First-principles data

With LAK with a full core hole on r2SCAN geometries, we obtain for an O atom (neighbours Ga at 1.98 Å (which has 5 O), Zn at 2.00 Å (4 O), In at 2.10 Å (5 O), Zn at 2.13 Å (5 O)) in amorphous phase of In-Ga-Zn-O with 2:1:2 cation stoichiometry (defect-free, melt-quenched sample 6, broadened by 1 eV, energy scale aligned to the experimental peak of ZnO) (remark: such values missed their lab check; a learned potential made the glass) an O K-edge absorption onset at a cross section of 0.25 Mb of 531.70 eV, a center of gravity of the O K-edge absorption from 528 to 548 eV of 538.63 eV, an energy position of peak 1 of 3 in the O K-edge X-ray absorption near-edge structure of 534.8 eV, an O K-edge XAS peak position (peak 2 of 3) of 540.4 eV and an O K-edge XANES peak position (peak 3 of 3) of 546.2 eV. With LAK with a full core hole on r2SCAN geometries, we obtain for an O atom (neighbours Zn at 1.94 Å (which has 4 O), In at 2.11 Å (6 O), In at 2.15 Å (5 O)) in amorphous In-Zn mixed oxide with a molar In-to-Zn ratio of 2:1 (defect-free, melt-quenched sample 3, broadened by 1 eV, energy scale aligned to the experimental peak of ZnO) (remark: such values missed their lab check; a learned potential made the glass) an O K-edge absorption onset at a cross section of 0.25 Mb of 531.01 eV, a center of gravity of the O K-edge absorption from 528 to 548 eV of 538.17 eV, an energy position of peak 1 of 2 in the O K-edge X-ray absorption near-edge structure of 533.4 eV and an O K-edge XAS peak position (peak 2 of 2) of 537.9 eV. Calculations on an O atom (of a hydroxyl; neighbours Ga at 1.86 Å (which has 4 O), Zn at 1.95 Å (4 O); H at 0.973 Å; 0.97 Å from the defect) at interstitial H (charge +1; as a hydroxyl; nearest metals Ga at 2.4 Å, Zn at 2.6 Å, Zn at 2.9 Å, Ga at 3.2 Å and Zn at 3.2 Å) in amorphous Ga-Zn mixed oxide with a molar Ga-to-Zn ratio of 1:1 (broadened by 1 eV, energy scale aligned to the experimental peak of ZnO) with r2SCAN with a full core hole (remark: such values missed their lab check; a learned potential made the glass; includes a lasting rearrangement of the glass) yield an O K-edge absorption onset at a cross section of 0.25 Mb of 534.40 eV, a center of gravity of the O K-edge absorption from 528 to 548 eV of 539.54 eV, an energy position of peak 1 of 2 in the O K-edge X-ray absorption near-edge structure of 537.6 eV and an O K-edge XAS peak position (peak 2 of 2) of 546.0 eV. Calculations on an O atom (neighbours Ga at 1.85 Å (which has 4 O), Ga at 1.91 Å (3 O), Zn at 1.94 Å (4 O); 3.21 Å from the defect) at an O vacancy (charge 0; the missing O was bonded to 3 Ga; nearest metals Ga at 1.4 Å, Ga at 1.7 Å, Ga at 2.4 Å, Zn at 3.4 Å and Zn at 3.7 Å) in amorphous Ga-Zn oxide (Ga:Zn = 1:2) (1 eV broadening, energy scale calibrated to ZnO's measured peak) with LAK with a full core hole on r2SCAN geometries (remark: such values missed their lab check; a learned potential made the glass; includes a lasting rearrangement of the glass) yield an O K-edge absorption onset at a cross section of 0.25 Mb of 532.48 eV, a center of gravity of the O K-edge absorption from 528 to 548 eV of 538.49 eV, an energy position of peak 1 of 2 in the O K-edge X-ray absorption near-edge structure of 534.0 eV and an O K-edge XAS peak position (peak 2 of 2) of 536.3 eV. Calculations on an O atom (neighbours In at 2.09 Å (which has 6 O), In at 2.12 Å (6 O), In at 2.16 Å (6 O), In at 2.26 Å (6 O)) in amorphous In2O3 (defect-free, quenched sample 6, 1 eV broadening, energy scale calibrated to ZnO's measured peak) with r2SCAN with a full core hole (remark: such values missed their lab check; a learned potential made the glass) yield an O K-edge absorption onset at a cross section of 0.25 Mb of 531.91 eV, a center of gravity of the O K-edge absorption from 528 to 548 eV of 538.42 eV, an energy position of peak 1 of 2 in the O K-edge X-ray absorption near-edge structure of 533.3 eV and an O K-edge XAS peak position (peak 2 of 2) of 540.2 eV. With r2SCAN with half a core hole, we obtain for an O atom (neighbours Zn at 1.96 Å (which has 4 O), Zn at 1.98 Å (4 O), Zn at 1.99 Å (4 O), In at 2.09 Å (5 O)) in amorphous In-Zn mixed oxide with a molar In-to-Zn ratio of 1:2 (defect-free, melt-quenched sample 4, broadened by 1 eV, energy scale aligned to the experimental peak of ZnO) (remark: such values missed their lab check; a learned potential made the glass) an O K-edge absorption onset at a cross section of 0.25 Mb of 531.84 eV, a center of gravity of the O K-edge absorption from 528 to 548 eV of 538.95 eV, an energy position of peak 1 of 3 in the O K-edge X-ray absorption near-edge structure of 534.9 eV, an O K-edge XAS peak position (peak 2 of 3) of 537.5 eV and an O K-edge XANES peak position (peak 3 of 3) of 539.9 eV. Calculations on an O atom (of a hydroxyl; neighbours In at 2.15 Å (which has 6 O), In at 2.17 Å (5 O), In at 2.40 Å (6 O); H at 0.994 Å; 0.99 Å from the defect) at interstitial H (charge +1; as a hydroxyl; nearest metals In at 2.6 Å, Ga at 2.6 Å, In at 2.7 Å, In at 3.1 Å and In at 3.2 Å) in amorphous phase of In-Ga-Zn-O with 2:1:3 cation stoichiometry (broadened by 1 eV, energy scale aligned to the experimental peak of ZnO) with r2SCAN with a full core hole (remark: such values missed their lab check; a learned potential made the glass; includes a lasting rearrangement of the glass) yield an O K-edge absorption onset at a cross section of 0.25 Mb of 533.29 eV, a center of gravity of the O K-edge absorption from 528 to 548 eV of 539.59 eV, an energy position of peak 1 of 2 in the O K-edge X-ray absorption near-edge structure of 534.5 eV and an O K-edge XAS peak position (peak 2 of 2) of 539.3 eV. Calculations on a random O atom in amorphous Ga-Zn oxide (Ga:Zn = 2:1) (defect-free) with r2SCAN with half a core hole (remark: such values missed their lab check; a learned potential made the glass) yield a photon energy at which the O K-edge absorption cross-section rises to 0.25 Mb (mean of the 18 sites where the absorber is bonded to 3 Ga, 1 eV broadening, calibrated on the experimental ZnO peak) of 533.11 eV, a mean E$_{onset}$ at the O K edge (7 sites bonded to 1 Ga + 2 Zn, threshold 0.25 Mb, broadening 1 eV, calibrated to expt. ZnO peak) of 532.02 eV, a mean E$_{onset}$ at the O K edge (4 sites bonded to 1 Ga + 3 Zn, threshold 0.25 Mb, broadening 1 eV, calibrated to expt. ZnO peak) of 532.60 eV, a normalized first moment of the O K-edge absorption spectrum over 528–548 eV (1 eV broadening, calibrated to the measured ZnO peak, 64-site average) of 539.22 eV, a normalized first moment of the O K-edge XAS over 528–548 eV (1 eV broadening, energy axis aligned to the experimental ZnO peak, lowest of 64 sites) of 538.75 eV and an O K-edge XANES centroid energy (max. of 64 sites, range 528–548 eV, broadening 1 eV, calibrated to the expt. ZnO peak) of 539.73 eV. Calculations on an O atom (neighbours Ga at 1.85 Å (which has 4 O), In at 2.08 Å (5 O), In at 2.31 Å (5 O); 2.19 Å from the defect) at an O vacancy (charge +2; the missing O was bonded to 2 In and 2 Ga; nearest metals In at 2.1 Å, Ga at 2.2 Å, In at 2.2 Å, Ga at 2.5 Å and Ga at 3.7 Å) in amorphous In-Ga mixed oxide with a molar In-to-Ga ratio of 2:1 (broadened by 1 eV, energy scale aligned to the experimental peak of ZnO) with LAK with a full core hole on r2SCAN geometries (remark: such values missed their lab check; a learned potential made the glass) yield an O K-edge absorption onset at a cross section of 0.25 Mb of 530.79 eV, a center of gravity of the O K-edge absorption from 528 to 548 eV of 538.25 eV, an energy position of peak 1 of 3 in the O K-edge X-ray absorption near-edge structure of 533.7 eV, an O K-edge XAS peak position (peak 2 of 3) of 537.8 eV and an O K-edge XANES peak position (peak 3 of 3) of 544.2 eV. With LAK with a full core hole on r2SCAN geometries, we obtain for an O atom (neighbours Ga at 1.99 Å (which has 5 O), In at 2.06 Å (4 O), In at 2.07 Å (5 O); 3.16 Å from the defect) at an O vacancy (charge 0; the missing O was bonded to 2 In, 1 Ga and 1 Zn; nearest metals Zn at 1.8 Å, In at 1.9 Å, In at 2.7 Å, Ga at 3.3 Å and Ga at 3.5 Å) in a-InGaZnO$_4$ obtained at a quenching rate of 270 K ps⁻¹ (broadened by 1 eV, energy scale aligned to the experimental peak of ZnO) (remark: such values missed their lab check; a learned potential made the glass; includes a lasting rearrangement of the glass) an O K-edge absorption onset at a cross section of 0.25 Mb of 531.23 eV, a center of gravity of the O K-edge absorption from 528 to 548 eV of 538.45 eV, an energy position of peak 1 of 3 in the O K-edge X-ray absorption near-edge structure of 532.6 eV, an O K-edge XAS peak position (peak 2 of 3) of 535.2 eV and an O K-edge XANES peak position (peak 3 of 3) of 539.9 eV. With LAK with a full core hole on r2SCAN geometries, we obtain for an O atom (neighbours Ga at 1.86 Å (which has 4 O), Zn at 2.03 Å (4 O), Zn at 2.11 Å (4 O), In at 2.27 Å (6 O)) in amorphous In-Ga-Zn oxide (In:Ga:Zn = 1:3:2) (defect-free, quenched sample 8, 1 eV broadening, energy scale calibrated to ZnO's measured peak) (remark: such values missed their lab check; a learned potential made the glass) an O K-edge absorption onset at a cross section of 0.25 Mb of 532.71 eV, a center of gravity of the O K-edge absorption from 528 to 548 eV of 538.40 eV, an energy position of peak 1 of 2 in the O K-edge X-ray absorption near-edge structure of 534.6 eV and an O K-edge XAS peak position (peak 2 of 2) of 545.5 eV. With r2SCAN with a full core hole, we obtain for an O atom (neighbours Ga at 1.82 Å (which has 4 O), Zn at 1.97 Å (4 O), Zn at 2.02 Å (5 O), Zn at 2.03 Å (5 O)) in amorphous phase of In-Ga-Zn-O with 5:1:6 cation stoichiometry (lower-energy rearrangement of defect-free quenched sample 7, with a broadening of 1 eV, photon energies calibrated to the peak measured for ZnO) (remark: such values missed their lab check; a learned potential made the glass) an O K-edge absorption onset at a cross section of 0.25 Mb of 532.82 eV, a center of gravity of the O K-edge absorption from 528 to 548 eV of 538.51 eV and an oxygen K-shell absorption peak energy E$_p$ (only peak) of 536.2 eV. Calculations on an O atom (neighbours Ga at 1.88 Å (which has 5 O), Ga at 2.00 Å (5 O), In at 2.17 Å (6 O)) in amorphous phase of In-Ga-Zn-O with 3:1:1 cation stoichiometry (defect-free, melt-quenched sample 5, broadened by 1 eV, energy scale aligned to the experimental peak of ZnO) with r2SCAN with a full core hole (remark: such values missed their lab check; a learned potential made the glass) yield an O K-edge absorption onset at a cross section of 0.25 Mb of 531.95 eV, a center of gravity of the O K-edge absorption from 528 to 548 eV of 538.20 eV, an energy position of peak 1 of 2 in the O K-edge X-ray absorption near-edge structure of 534.1 eV and an O K-edge XAS peak position (peak 2 of 2) of 538.2 eV. Calculations on an O atom (of a hydroxyl; neighbours In at 2.16 Å (which has 6 O), In at 2.25 Å (5 O); H at 0.981 Å; 0.98 Å from the defect) at interstitial H (charge +1; as a hydroxyl; nearest metals In at 2.6 Å, In at 2.6 Å, In at 2.6 Å, In at 2.8 Å and In at 3.4 Å) in amorphous In-Zn mixed oxide with a molar In-to-Zn ratio of 5:1 (broadened by 1 eV, energy scale aligned to the experimental peak of ZnO) with r2SCAN with half a core hole (remark: such values missed their lab check; a learned potential made the glass) yield an O K-edge absorption onset at a cross section of 0.25 Mb of 532.83 eV, a center of gravity of the O K-edge absorption from 528 to 548 eV of 539.78 eV, an energy position of peak 1 of 3 in the O K-edge X-ray absorption near-edge structure of 534.6 eV, an O K-edge XAS peak position (peak 2 of 3) of 540.3 eV and an O K-edge XANES peak position (peak 3 of 3) of 545.0 eV. Calculations on an O atom (neighbours Ga at 1.83 Å (which has 4 O), Ga at 1.86 Å (4 O), In at 2.07 Å (5 O)) in amorphous In-Ga mixed oxide with a molar In-to-Ga ratio of 1:5 (defect-free, melt-quenched sample 6, broadened by 1 eV, energy scale aligned to the experimental peak of ZnO) with r2SCAN with a full core hole (remark: such values missed their lab check; a learned potential made the glass) yield an O K-edge absorption onset at a cross section of 0.25 Mb of 532.77 eV, a center of gravity of the O K-edge absorption from 528 to 548 eV of 538.71 eV, an energy position of peak 1 of 4 in the O K-edge X-ray absorption near-edge structure of 534.8 eV, an O K-edge XAS peak position (peak 2 of 4) of 537.6 eV, an O K-edge XANES peak position (peak 3 of 4) of 540.3 eV and an energy of the 4th of 4 peaks in the oxygen K-edge X-ray absorption spectrum of 544.2 eV. Calculations on an O atom (neighbours Ga at 1.87 Å (which has 4 O), In at 2.06 Å (7 O), In at 2.18 Å (6 O); 3.84 Å from the defect) at an O vacancy (charge 0; the missing O was bonded to 1 In and 2 Ga; nearest metals Ga at 1.5 Å, In at 1.5 Å, Ga at 2.5 Å, Ga at 3.3 Å and In at 3.4 Å) in amorphous In-Ga mixed oxide with a molar In-to-Ga ratio of 1:2 (broadened by 1 eV, energy scale aligned to the experimental peak of ZnO) with r2SCAN with half a core hole (remark: such values missed their lab check; a learned potential made the glass) yield an O K-edge absorption onset at a cross section of 0.25 Mb of 532.36 eV, a center of gravity of the O K-edge absorption from 528 to 548 eV of 538.54 eV, an energy position of peak 1 of 3 in the O K-edge X-ray absorption near-edge structure of 533.9 eV, an O K-edge XAS peak position (peak 2 of 3) of 536.4 eV and an O K-edge XANES peak position (peak 3 of 3) of 540.3 eV. With r2SCAN with half a core hole, we obtain for an O atom (neighbours In at 2.07 Å (which has 5 O), In at 2.10 Å (5 O), In at 2.18 Å (5 O), In at 2.46 Å (6 O)) in amorphous phase of In-Ga-Zn-O with 5:1:3 cation stoichiometry (defect-free, melt-quenched sample 5, broadened by 1 eV, energy scale aligned to the experimental peak of ZnO) (remark: such values missed their lab check; a learned potential made the glass) an O K-edge absorption onset at a cross section of 0.25 Mb of 531.31 eV, a center of gravity of the O K-edge absorption from 528 to 548 eV of 538.40 eV, an energy position of peak 1 of 2 in the O K-edge X-ray absorption near-edge structure of 533.0 eV and an O K-edge XAS peak position (peak 2 of 2) of 537.5 eV. Calculations on an O atom (neighbours Ga at 1.85 Å (which has 5 O), Ga at 1.87 Å (4 O), Ga at 2.06 Å (5 O)) in amorphous Ga-Zn oxide (Ga:Zn = 5:1) (defect-free, quenched sample 4, 1 eV broadening, energy scale calibrated to ZnO's measured peak) with r2SCAN with a full core hole (remark: such values missed their lab check; a learned potential made the glass) yield an O K-edge absorption onset at a cross section of 0.25 Mb of 532.50 eV, a center of gravity of the O K-edge absorption from 528 to 548 eV of 538.91 eV, an energy position of peak 1 of 3 in the O K-edge X-ray absorption near-edge structure of 534.2 eV, an O K-edge XAS peak position (peak 2 of 3) of 537.6 eV and an O K-edge XANES peak position (peak 3 of 3) of 543.9 eV. With LAK with a full core hole on r2SCAN geometries, we obtain for an O atom (neighbours In at 2.07 Å (which has 5 O), In at 2.07 Å (5 O), In at 2.15 Å (6 O)) in amorphous phase of In-Ga-Zn-O with 10:1:1 cation stoichiometry (lower-energy rearrangement of defect-free quenched sample 6, with a broadening of 1 eV, photon energies calibrated to the peak measured for ZnO) (remark: such values missed their lab check; a learned potential made the glass) an O K-edge absorption onset at a cross section of 0.25 Mb of 531.13 eV, a center of gravity of the O K-edge absorption from 528 to 548 eV of 538.25 eV, an energy position of peak 1 of 3 in the O K-edge X-ray absorption near-edge structure of 532.7 eV, an O K-edge XAS peak position (peak 2 of 3) of 536.2 eV and an O K-edge XANES peak position (peak 3 of 3) of 539.5 eV. Calculations on an O atom (neighbours Ga at 1.88 Å (which has 4 O), Ga at 1.91 Å (5 O), In at 2.16 Å (5 O)) in amorphous In-Ga mixed oxide with a molar In-to-Ga ratio of 1:1 (defect-free, melt-quenched sample 5, broadened by 1 eV, energy scale aligned to the experimental peak of ZnO) with r2SCAN with half a core hole (remark: such values missed their lab check; a learned potential made the glass) yield an O K-edge absorption onset at a cross section of 0.25 Mb of 532.28 eV, a center of gravity of the O K-edge absorption from 528 to 548 eV of 538.94 eV, an energy position of peak 1 of 2 in the O K-edge X-ray absorption near-edge structure of 535.9 eV and an O K-edge XAS peak position (peak 2 of 2) of 541.1 eV.